Computed values

Formula	System	Method	Remark	Stepwise reaction energy per added molecule for a coverage increase from 2 to 2.7 molecules/nm² [eV]	Stepwise reaction energy per added molecule for a coverage increase from 2.7 to 3.4 molecules/nm² [eV]
bare Cu(111)	inhibitor layer of methoxytrimethylsilane (bound by SiMe3(OMe) → SiC4H11O* + ½ H2), 1.48 nm² cell	RPBE//r2SCAN+rVV10	r2SCAN+rVV10 missed its lab check on layers' densities and losses; the full layer is bonded otherwise than a lone molecule; the full layer is unfavourable at 200 °C and 100 Pa; this layer may not form	2.03	3.79